DFT-r2SCAN gives Ti4VRu5 (space group No. 123) a V/N of 14.2 Å3/atom.
DFT-r2SCAN gives WAs2 (space group No. 36) a V/N of 17.1 Å3/atom.